gas-phase ion-pair formation e⁻ + Et2O → OEt⁻ + C2H5⁺ + e⁻, parent molecule: diethyl ether | PBE0-D3(BJ)//ωB97X-D3(BJ) (remark: not checked against measurements) | 0 K thermochemical threshold energy: 10.07 eV
gas-phase ion-pair formation e⁻ + BH(OiPr) → B(OiPr)⁺ + H⁻ + e⁻ | CCSD(T)//ωB97X-D3(BJ) (remark: not checked against measurements) | 0 K thermochemical threshold energy: 10.21 eV
SnCl<sub>2</sub>⁻ formation by electron attachment to gas-phase SnCl<sub>3</sub> with loss of a neutral chlorine atom | ωB97M-V//ωB97X-D3(BJ) (remark: not checked against measurements) | 0 K thermochemical threshold energy: 0.25 eV
gas-phase dissociative electron attachment e⁻ + VO(OMe)3 → VO(OMe)2⁻ + OCH3 | PBE0-D3(BJ)//ωB97X-D3(BJ) (remark: not checked against measurements) | 0 K thermochemical threshold energy: 2.26 eV
gas-phase electron-impact dissociative ionization Ni(allyl) + e⁻ → Ni⁺ + allyl + 2e⁻ | ωB97M-V//ωB97X-D3(BJ) (remark: not checked against measurements; unsure, as CCSD(T) disagrees) | 0 K thermochemical threshold energy: 9.51 eV
electron-impact cracking of GeCl(OH)<sub>3</sub> gas to Ge(OH)<sub>3</sub>⁺ + Cl + 2e⁻ | B2GP-PLYP-D3(BJ)//ωB97X-D3(BJ) (remark: not checked against measurements) | 0 K thermochemical threshold energy: 11.73 eV
the gas-phase ion-pair formation e⁻ + SiH2(vinyl) → SiH(vinyl)⁺ + H⁻ + e⁻ | CCSD(T)//ωB97X-D3(BJ) (remark: not checked against measurements) | 0 K thermochemical threshold energy: 10.38 eV
the gas-phase dissociative ionization e⁻ + MoCl4(NH2) → MoCl3(NH2)⁺ + Cl + 2 e⁻ | B2GP-PLYP-D3(BJ)//ωB97X-D3(BJ) (remark: not checked against measurements) | 0 K thermochemical threshold energy: 10.46 eV
dissociative electron attachment to gas-phase TaCl<sub>4</sub>(O<sub>2</sub>CH) producing TaCl<sub>4</sub>⁻ and O<sub>2</sub>CH | B2GP-PLYP-D3(BJ)//ωB97X-D3(BJ) (remark: not checked against measurements; a ground state's spin is unsure) | 0 K thermochemical threshold energy: 2.78 eV
NI + I⁻ channel of DEA to gaseous NI<sub>2</sub> | ωB97M-V//ωB97X-D3(BJ) (remark: not checked against measurements) | 0 K thermochemical threshold energy: -1.75 eV
reaction AuCl(PH<sub>3</sub>)(g) + e⁻ → Au(PH<sub>3</sub>)⁺(g) + Cl⁻(g) + e⁻ | ωB97M-V//ωB97X-D3(BJ) (remark: not checked against measurements) | 0 K thermochemical threshold energy: 7.34 eV
the gas-phase ion-pair formation e⁻ + CHF2CF2 → CHF2CF⁺ + F⁻ + e⁻, parent molecule: 1,1,2,2-tetrafluoroethyl radical | PBE0-D3(BJ)//ωB97X-D3(BJ) (remark: not checked against measurements) | 0 K thermochemical threshold energy: 11.58 eV
the gas-phase dissociative electron attachment e⁻ + Sn(allyl)Me3 → SnMe3⁻ + allyl | PBE0-D3(BJ)//ωB97X-D3(BJ) (remark: not checked against measurements) | 0 K thermochemical threshold energy: 0.75 eV
the gas-phase dissociative electron attachment e⁻ + Cu(NHMe) → Cu⁻ + NHMe | B2GP-PLYP-D3(BJ)//ωB97X-D3(BJ) (remark: not checked against measurements) | 0 K thermochemical threshold energy: 1.11 eV
Fe(CO)<sub>3</sub> + Cl⁻ channel of DEA to gaseous FeCl(CO)<sub>3</sub> | PBE0-D3(BJ)//ωB97X-D3(BJ) (remark: not checked against measurements; a ground state's spin is unsure) | 0 K thermochemical threshold energy: -0.06 eV
reaction NiOCl(g) + e⁻ → NiO⁺(g) + Cl⁻(g) + e⁻ | CCSD(T)//ωB97X-D3(BJ) (remark: not checked against measurements; some of this molecule's thresholds have a large triples correction) | 0 K thermochemical threshold energy: 9.21 eV